Calculated properties

As measured, CaGa2O4 (phase not stated) has a refractive index of 1.778 (at 589 nm, greatest principal value) and a refractive index of 1.751 (at 589 nm, least principal value). DFT-r2SCAN predicts that calcium gallate (CaGa2O4) [Pna21] has an index of refraction for a-polarized light of 1.824, a nb of 1.787 and a refractive index for light polarized along the c axis of 1.830.
DFT-r2SCAN gives Th2PON [P3m1] (at 300 K) a median mean free path of heat-carrying phonons of 83 nm, a median velocity of the phonons responsible for heat conduction of 2.5 km s⁻¹ and a median phonon lifetime (heat-carrying modes) of 32 ps.
r2SCAN+U predicts that potassium tetrafluoroferrate(III) (KFeF4) [Cmcm] has a total magnetic moment per atom of 0.00 μB/atom.
r2SCAN+U predicts that CsV(SO4)2 [P-3] (remark: without LO-TO splitting) has a highest optical phonon frequency at Γ of 1270 cm-1.